DFT results

* Sb_Si at the NiSi2(111) (Si-terminated)/TaN(0001) (WC-type, Ta-terminated) coincidence interface, solute replacing Si, d = 2.6 Å from the interface plane, solute density 1/0.88 nm⁻², coincidence cell 7:12, twist 10.9°, ε(TaN) = -1%, -1%: r2SCAN (remark: not checked against measurements; an idealized interface, with no sites tried inside the TaN) segregation energy from a substitutional site in bulk NiSi2 (negative if bound) -0.60 eV
* Co-for-Si substitution at the Σ11 (113)[1-10] symmetric tilt grain boundary in cubic fluorite-type NiSi2, A = 0.72 nm² per solute: RPBE (remark: not checked against measurements) segregation energy from a substitutional site in bulk NiSi2 (negative if bound) (most stable site) -0.35 eV
* Cl substituting for Si at the coincidence interface of Si-terminated NiSi2(111) with Si-terminated 3C-SiC(111), one solute atom per 1.13 nm², matched at 9:13 surface cells, rotated by 13.9°, SiC strained by 2.9% and 2.9%: r2SCAN (remark: not checked against measurements; an idealized interface, with no sites tried inside the SiC) segregation energy from a substitutional site in bulk NiSi2 (negative if bound) (most stable site) -1.93 eV